Computed values

[rev-vdW-DF2] H/Si(001)-(2×1) (fully covered apart from the reacting sites), band of the Ge-H stretch of GeH bonded to Ge and two Si (one mode per cell) at the reacting site after the step SnH4(g) → SnH3* + H* (at the two atoms of one dimer (bare Ge and bare Ge)), 2.4 nm² surface cell (remark: the product may have lower forms): harmonic wavenumber = 1975 cm-1
[PBEsol] (0001) face of beta-Si3N4 carrying 6.0 NH2 sites and 6.0 NH sites per nm², band of the scissor of NH2 bonded to two Si (one mode per cell) at the reacting site after the step N-MoF5* + N2H4 → N-MoF4(NHNH2)* + HF (earlier: MoF6 binds at N-H and loses F as HF; one surface proton had also moved), 1.5 nm² surface cell (remark: such values missed their lab check in r2SCAN+rVV10; the product may have lower forms): harmonic wavenumber = 1517 cm-1
[r2SCAN+rVV10] HfO2(-111) (monoclinic, clean surface), band of the antisymmetric Hf-O stretch of O bonded to three Hf (mixed with the skeletal bend at Hf bonded to seven O; one mode per cell) at the reacting site after the step HfCl4 → HfCl3* + Cl*, 1.3 nm² surface cell (remark: such values missed their lab check in r2SCAN+rVV10; the product may have lower forms): harmonic wavenumber = 698 cm-1
[PBEsol] alpha-cristobalite SiO2 (101) surface carrying 4.9 × 10¹⁴ single silanols/cm², band of the bend of OH bonded to Si (the 3rd highest in wavenumber of 3 such; one mode per cell) at the reacting site after the step O-SiH2I* + H2O → O-SiH2(OH)* + HI (earlier: SiH2I2 binds at O-H and loses I as HI), 1.6 nm² surface cell (remark: such values missed their lab check in r2SCAN+rVV10; the product may have lower forms): harmonic wavenumber = 900 cm-1
[PBEsol] hydroxylated α-Al2O3(0001), with 15.3 bridging OH per nm², band of the O-H stretch of OH bonded to two Al (the lower in wavenumber of 2 such; 2 modes per cell) at the reacting site before the step O-H* + Hf(OMe)4 → O-Hf(OMe)3* + MeOH, 1.4 nm² cell (remark: such values missed their lab check in r2SCAN+rVV10): harmonic wavenumber (intensity-weighted mean) = 3674 cm-1